Simulation summary

m-hafnia, Sc dopant on a Hf site paired with a Sc dopant on a Hf site (Sc_{Hf}–Sc_{Hf}), charge -1, spin 1/2, about C1 symmetry, nucleus: O with 3 Hf at 2.04 to 2.18 Å, 2.71 Å from the atom with the most spin
functional: PBEsol on HSE06 geometries
remark: this charge is never the stable one; the sign means little, as η is near 1
quadrupole coupling eQVzz/h of ¹⁷O: 1.20 MHz